DFT results

Compound  System  Method  Remark  E − E_wz [meV per formula unit]
NaCl-type Zn0.67Mg0.33O with Ca substituting 16.7% of the cations  σ = 0, single SQS configuration, Zn24Mg16Ca8O48  HSE06 on r2SCAN+rVV10 geometries  the same calculation in r2SCAN+rVV10 missed its lab check  54.7
cubic zinc-blende AlN with 12.5% of the cations substituted by In and 12.5% by Y  σ = 0, single SQS configuration, Al36In6Y6N48  PBEsol  not checked against measurements  52.6
ZnO, layered hexagonal, buckling suppressed by constraint, cation-site dopants Na (8.33%) and Ga (8.33%)  σ = 0, single SQS configuration, Zn40Na4Ga4O48  r²SCAN  not checked against measurements  79.4
cubic zinc-blende AlN with 25% of the cations substituted by Mg and 25% by Zr  σ = 0, single SQS configuration, Al24Mg12Zr12N48  r2SCAN+rVV10  not checked against measurements  -30.8